First-principles data

1. AlSb [F-43m], -1.5% uniaxial strain along [001]: GGA-PBEsol mass density 4.257 g/cm3, mean nearest-neighbour (NN) spacing 2.661 Å, shortest Sb–neighbor distance in the first coordination shell 2.661 Å, distance from antimony to the furthest atom in its first coordination sphere 2.661 Å, mean transverse normal strain 0.514 %; vs lab value: unstrained AlSb (F-43m): density = 4218 kg/m³, or 4.218 g/cm³ (298 K)
2. Sr2LaNbO6 [P4/mmm]: GGA-PBE mass density 5.085 g/cm3, mean nearest-neighbour (NN) spacing 2.269 Å, lattice constant a 4.350 Å, unit-cell edge length c 8.680 Å, average distance from the La site to its 6 nearest neighbors 2.264 Å
3. In$_7$Sb [P-6m2]: GGA-PBEsol mass density 7.496 g/cm3, mean nearest-neighbour (NN) spacing 3.274 Å, lattice constant a 6.561 Å, unit-cell edge length c 5.499 Å, average distance from the Sb site to its 12 nearest neighbors 3.308 Å
4. γ-Si3N4 [Fd-3m]: GGA-PBEsol mass density 4.013 g/cm3, mean nearest-neighbour (NN) spacing 1.806 Å, lattice constant a 7.744 Å, d$_{avg}$ (Si site to first-shell neighbours) 1.854 Å; vs lab value: density = 4 g/cm³ (γ), a = 7.8 Å (γ, powder, X-ray diffraction)
5. PtInSn [I-4m2]: GGA-PBEsol mass density 10.85 g/cm3, mean nearest-neighbour (NN) spacing 2.772 Å
6. bcc Ni: GGA-PBE mass density 8.882 g/cm3, mean nearest-neighbour (NN) spacing 2.425 Å, lattice constant a 2.800 Å, average distance from the Ni site to its 8 nearest neighbors 2.425 Å; vs lab value: Ni (bcc, Im-3m): a = 2.82 Å (film, for GaAs(001), epitaxial on GaAs(001), grown at 170 K); Ni (fcc, Fm-3m): density = 8.8 g/cm³ (298 K)
7. KAsF$_6$ [R-3]: GGA-PBE mass density 2.682 g/cm3, mean nearest-neighbour (NN) spacing 1.896 Å, unit-cell edge length c 15.44 Å, average distance from the K site to its 6 nearest neighbors 2.737 Å
8. InLiO [C2/m]: GGA-PBE mass density 4.504 g/cm3, mean nearest-neighbour (NN) spacing 2.032 Å, lattice constant a 6.419 Å, cell length b 7.230 Å, unit-cell edge length c 8.758 Å, β (conventional cell) 91.41 deg